First-principles data

According to GGA-PBE, the (100) surface of Sr2HfRuO6 [I4/m] (8.5 Å film) has a mean distance to the nearest neighbour of 2.074 Å, a distance between the film's outermost nuclei of 7.798 Å and a shortest distance between two atoms of 1.824 Å.
At the GGA-PBE level, a neutral Ru vacancy (next to 8 Ru and 6 Si) in Ru<sub>5</sub>Si<sub>3</sub> [Pbam] (32-atom simulation cell) shows a density of states within about 0.4 eV of the Fermi level of 0.737 states/eV per atom.
At the GGA-PBE level, B substituting for C (next to 4 Hf and 2 Ta) in HfTa2C3 [I4/mmm] (1 in 15) (remark: doubtful: it includes the strain energy of another functional's geometry) shows a substitution energy of 0.76 eV.
At the HSE06@PBE level, the (11-20) facet of CdMgTe<sub>2</sub> [P3m1] (4.6 Å thick) shows an electron affinity of 2.97 eV.
According to r²SCAN, NbTiSr<sub>2</sub>O<sub>6</sub> [P4/mmm] has a volume of 12.6 Å³ per atom.
According to PW91, the (110) facet of zincblende HgTe (6.9 Å thick) has an electron affinity of 4.00 eV. When HgTe (F-43m) is measured, the electron affinity is 5.5 eV.
At the r²SCAN level, the (10-10) facet of δ-SnAu [P6<sub>3</sub>/mmc] (11.5 Å thick) shows a density of states within about 0.2 eV of the Fermi level of 0.502 states/eV per atom.
According to GGA-PBEsol, the (11-20) facet of Ge<sub>4</sub>Si<sub>3</sub>C [R3m] (3.7 Å thick) has an ionization energy of 4.92 eV.